Calculated properties

TaV5C6 (C2/m); r2SCAN+D3(BJ); volume 9.2 Å³/atom
Mn2HfMg3N6 (C2/m, no. 12); PBEsol (remark: not the ground state); bulk modulus 207 GPa
Sc2GaTe (Cmcm); r²SCAN; lattice constant a 4.107 Å; lattice constant b 22.26 Å; lattice constant c 3.964 Å; density 5.265 g/cm³; mean distance to the nearest neighbour 2.800 Å; shortest distance between two atoms 2.619 Å
BiPd6La (P4/mmm, no. 123), neutral Pd-site vacancy (VPd) (next to 4 La and 8 Pd), 32-atom host supercell; HSE03; density of states within about 0.4 eV of the Fermi level 0.331 states/eV per atom
KCs2I3 (P-3m1, no. 164); PBEsol; bulk modulus 11 GPa
Nb3S4 (P63/m), Ta substituting for Nb, 1 in 12; rev-vdW-DF2 (remark: doubtful: it includes the strain energy of another functional's geometry); substitution energy 0.22 eV
GaPd2Sr2(010) surface (C2/c, no. 15), 11.9 Å thick film; PBEsol; work function 2.99 eV
RuY4Se3 (Cmmm, no. 65); PET-MAD-S 1.6 (machine-learned potential); volume 24.6 Å³/atom
WTa2ZrC4 (I-4m2, no. 119), neutral Zr-site vacancy (VZr), 32-atom cell, chemical potentials of the pure elements; vdW-DF2 (remark: doubtful: it includes the strain energy of another functional's geometry); formation energy 2.16 eV
MoZr2HfN4 (P3m1, no. 156), N-site C (CN) (next to 3 Hf and 3 Mo), on 1 of 16 sublattice sites; HSE06; density of states within about 0.4 eV of the Fermi level 0.345 states/eV per atom
SnReMo2S8 (Cm, no. 8), Mo-site Sb (SbMo), on 1 of 4 sublattice sites; TM; density of states within about 0.4 eV of the Fermi level 0.231 states/eV per atom
IrCs4S2O2 (P-1, no. 2); r²SCAN; volume 30.2 Å³/atom
Sn6V6Hf(10-11) surface (P6/mmm, no. 191), 8.3 Å thick film; optB88-vdW (remark: doubtful: it includes the strain energy of another functional's geometry); surface energy 1.23 J/m2
BiSb3As4Se4 (Cm, no. 8); rev-vdW-DF2; volume 27.0 Å³/atom
ScY5As3Te3 (Cm, no. 8); r²SCAN; formation energy -1.73 eV/atom
InSbS2 (Cm, no. 8); r2SCAN+rVV10; bulk modulus 30 GPa
CuPt2SrSi2(10-10) surface (P-3m1, no. 164), 3.6 Å thick film; r2SCAN+SOC (remark: doubtful: it includes the strain energy of another functional's geometry); surface energy 1.66 J/m2
Ni3Pt5Co2 (C2/m, no. 12); r²SCAN; longitudinal speed of sound in a polycrystal 4.810 km/s; transverse speed of sound in a polycrystal 2.589 km/s; elastic Debye temperature 363.8 K
BiInAu2 (P-6m2, no. 187); optB88-vdW (remark: doubtful: it includes the strain energy of another functional's geometry); energy of mixing from AuBi and AuIn in the P63/mmc structure 14.02 meV/atom
PtSbSe(010) surface (Pmn21, no. 31), 10.3 Å thick film; r2SCAN+SOC; calculated band gap 0.00 eV
RuNb2 (I4/mmm, no. 139), neutral Ru-site vacancy (VRu), in the ruthenium-rich limit, using a cell of 27 atoms; r²SCAN; formation energy 2.42 eV
Al4NiRh2(0001) surface (R-3m, no. 166), 13.3 Å thick film; HSE06; density of states within about 0.2 eV of the Fermi level 0.262 states/eV per atom
B5As3Sb2(100) surface (C2, no. 5), 11.7 Å thick film; TM; ionization energy 5.27 eV
wurtz-kesterite ZnLi2GeSe4, Li-site Na (NaLi) (site 1 of 2), on 1 of 8 sublattice sites; HSE06; substitution energy 0.34 eV
ordered Rb0.5K2.5As(11-20) surface (P3m1, no. 156), 14.4 Å thick film; HSEsol; calculated band gap 0.33 eV
CaCr2Se4 (P2/m); r2SCAN+rVV10; calculated widest gap near the Fermi level 0.686 eV; calculated gap between filled and empty levels 0.686 eV
TaW2SnS8, Se substituting for S (next to 3 W) in a sheet, 1 in 32; r2SCAN+SOC; work function 5.94 eV
Pd3Fe (I4/mmm, no. 139), neutral Fe-site vacancy (VFe), 32-atom host supercell; r²SCAN; density of states within about 0.4 eV of the Fermi level 0.772 states/eV per atom; spin polarisation near the Fermi level -39.32 %; net spin moment of the cell 30.27 μB; largest spin moment on one atom 3.454 μB
GaPt2Mg4Ge(11-20) surface (P-6m2, no. 187), 6.5 Å thick film; HSE06; calculated band gap 0.00 eV
GaIn4P2As3(100) surface (C2, no. 5), 18.7 Å thick film; HISS; electron affinity 3.42 eV
InPt2Ba(11-20) surface (R-3m, no. 166), 4.6 Å thick film; SevenNet-0 (machine-learned potential); surface energy 0.67 J/m2
ordered In0.5Al0.5N(010) surface (Pna21, no. 33), 6.6 Å thick film; AM05 (remark: doubtful: it includes the strain energy of another functional's geometry); surface energy 1.88 J/m2